Simulation summary

According to r²SCAN+rVV10, Ti$_{3}$Co$_{2}$Ru$_{2}$Al [C2/m] (remark: doubtful: it includes the strain energy of another functional's geometry) has an excess enthalpy over a mechanical mixture of I4/mmm Ti$_{3}$Ru$_{4}$Al and I4/mmm Ti$_{3}$Co$_{4}$Al of 22.27 meV atom⁻¹.